Simulation summary

Q: What does r²SCAN+rVV10 give for antipolar orthorhombic (Pbca) ZrO2 doped with 6.25 cat.% Ho, charge-compensated by oxygen vacancies on 1.56% of the O sites (zero pressure, one Zr30Ho2O63 SQS)?
A: The average QTAIM atomic charge of Ho is 2.19 e, the average QTAIM atomic charge of Zr is 2.69 e and the average QTAIM atomic charge of O is -1.35 e.